Calculated properties

Calculations on a tellurium-on-selenium substitution (Te(Se)) in hexagonal MoTaS2Se2 in P-6m2 (on 1 of 8 sublattice sites) with DFT-LDA (remark: doubtful) yield a density of states within about 0.4 eV of the Fermi level of 0.413 states/eV per atom. Calculations on a neutral iodine interstitial (I(i)) in rhombohedral Rb2O6IBr in R3m (supercell size: 30 atoms) with DFT (PBEsol) (remark: doubtful) yield a net spin moment of the cell of 0.500 μB and a largest spin moment on one atom of 0.079 μB.